DFT results

Task: estimate the SevenNet-0 (machine-learned potential) result for Ba₂V₂Se₂OF₂ [I4/mmm, no. 139] (under uniaxial strain of -1.5% in the [100] direction) (remark: not the ground state).
Answer: strain energy 0.974 meV atom⁻¹ and applied uniaxial stress (σ > 0 for tension) -1.016 GPa

Task: estimate the PET-OMat-S (machine-learned potential) result for Ni3Ge [P63/mmc] (-2.4% uniaxial strain along [1-100]).
Answer: strain energy 4.640 meV atom⁻¹ and applied uniaxial stress (σ > 0 for tension) -5.500 GPa